(101)-oriented fct CoPt surface by DFT-r2SCAN => adsorption energy of H by r2SCAN -0.54 eV
(0001)-oriented Mn$_{4}$FeGe$_{3}$ surface (space group P-31m, trigonal) by DFT-r2SCAN => adsorption energy of H by r2SCAN -0.54 eV
(110)-oriented Nb$_{3}$Al$_{2}$C surface (space group P4$_{1}$32, cubic) by DFT-r2SCAN => adsorption energy of H by r2SCAN -1.04 eV
(201)-oriented Th$_{2}$Pt$_{2}$Au surface (space group P4/mbm, tetragonal), slab: large by DFT-r2SCAN => adsorption energy of H by r2SCAN -0.49 eV, adsorption energy of CO by r2SCAN -1.28 eV, adsorption energy of H less that of CO by r2SCAN 0.79 eV
θ-CuAl2 (space group I4/mcm), (110) surface by DFT-r2SCAN => adsorption energy of H by r2SCAN -0.297 eV, adsorption energy of CO by r2SCAN -0.61 eV, adsorption energy of H less that of CO by r2SCAN 0.31 eV
(001)-oriented LaTiN$_{2}$ surface (space group Pmmn, orthorhombic) by DFT-r2SCAN => adsorption energy of H by r2SCAN -0.80 eV, adsorption energy of OH by r2SCAN -2.284 eV, adsorption energy of H less that of OH by r2SCAN 1.49 eV
(301)-oriented NpPd$_{8}$ surface (space group I4/mmm, tetragonal) by DFT-r2SCAN => adsorption energy of H by r2SCAN -0.68 eV, adsorption energy of O by r2SCAN 0.02 eV, adsorption energy of H less that of O by r2SCAN -0.70 eV
HfCuSiAs (space group P4/nmm, tetragonal) by DFT-r2SCAN => adsorption energy of H by r2SCAN -0.72 eV
(130)-oriented HfCoCu surface (space group Cmcm, orthorhombic) by DFT-r2SCAN => adsorption energy of H by r2SCAN -0.864 eV
(021)-oriented HfPdAu$_{2}$ surface (space group Pmmn, orthorhombic), slab: large by DFT-r2SCAN => adsorption energy of H by r2SCAN -0.44 eV, adsorption energy of N by r2SCAN 0.07 eV, adsorption energy of H less that of N by r2SCAN -0.51 eV
TbCu4Au (space group F-43m), (111) surface by DFT-r2SCAN => adsorption energy of H by r2SCAN -0.55 eV, adsorption energy of S by r2SCAN -2.66 eV, adsorption energy of H less that of S by r2SCAN 2.11 eV
(10-10)-oriented Zr$_{6}$RhTe$_{2}$ surface (space group P-62m, hexagonal) by DFT-r2SCAN => adsorption energy of H by r2SCAN -1.391 eV
(20-1)-oriented WGeAs surface (space group C2/m, monoclinic) by DFT-r2SCAN => adsorption energy of H by r2SCAN -0.46 eV
(120)-oriented ordered Zr$_{0.5}$Ti$_{0.5}$Si surface (space group Pmn2$_{1}$, orthorhombic) by DFT-r2SCAN => adsorption energy of H by r2SCAN -0.23 eV, adsorption energy of OH by r2SCAN -1.087 eV, adsorption energy of H less that of OH by r2SCAN 0.86 eV
NbMo$_{4}$ (space group I4/mmm, tetragonal), slab: large by DFT-r2SCAN => adsorption energy of H by r2SCAN -0.91 eV, adsorption energy of OH by r2SCAN -1.666 eV, adsorption energy of H less that of OH by r2SCAN 0.76 eV
(010)-oriented Y$_{2}$AuS surface (space group Cmcm, orthorhombic) by DFT-r2SCAN => adsorption energy of H by r2SCAN 0.06 eV, adsorption energy of S by r2SCAN -1.61 eV, adsorption energy of H less that of S by r2SCAN 1.67 eV
Mn4Ni15Sb (space group P4/mmm), (115) surface, slab: large by DFT-r2SCAN => adsorption energy of H by r2SCAN -0.82 eV
(130)-oriented Nb$_{3}$AlC surface (space group Cmcm, orthorhombic) by DFT-r2SCAN => adsorption energy of H by r2SCAN -1.35 eV
(110)-oriented K$_{3}$Ag$_{2}$ surface (space group C2/c, monoclinic) by DFT-r2SCAN => adsorption energy of H by r2SCAN -0.15 eV, adsorption energy of CO by r2SCAN -0.58 eV, adsorption energy of H less that of CO by r2SCAN 0.43 eV
(0001)-oriented 6H-Ba$_{3}$YRu$_{2}$O$_{9}$ surface by DFT-r2SCAN => adsorption energy of H by r2SCAN -0.668 eV
La$_{3}$Cu$_{4}$Si$_{4}$ (space group Immm, orthorhombic) by DFT-r2SCAN => adsorption energy of H by r2SCAN -0.90 eV, adsorption energy of CH3 by r2SCAN -0.07 eV, adsorption energy of H less that of CH3 by r2SCAN -0.84 eV
HfZrN2 (space group R-3m), (10-14) surface by DFT-r2SCAN => adsorption energy of H by r2SCAN -0.46 eV
(10-10)-oriented Zr$_{5}$Ru$_{19}$P$_{12}$ surface (space group P-62m, hexagonal) by DFT-r2SCAN => adsorption energy of H by r2SCAN -1.25 eV
(221)-oriented Mn$_{3}$Pt$_{5}$ surface (space group Cmmm, orthorhombic) by DFT-r2SCAN => adsorption energy of H by r2SCAN -0.61 eV